DFT results

compound	symmetry	functional	remark	result
Ba3CaMg2	P4/mmm	HSE06 hybrid DFT	doubtful: it includes the strain energy of another functional's geometry	formation energy -0.04 eV per atom
ScAgCuIn	F-43m	r2SCAN meta-GGA	-	lowest optical phonon at the zone centre (negative if imaginary) 102.6 cm⁻¹
orthorhombic InGa3Al2Sb6	Pmm2	PET-OMAD-S+D3(BJ) (machine-learned potential)	-	formation energy -0.03 eV per atom
trigonal ordered Mg0.375Hg0.625S0.75Se0.25	P3m1	DFT (PBEsol)	-	computed band gap 0.00 eV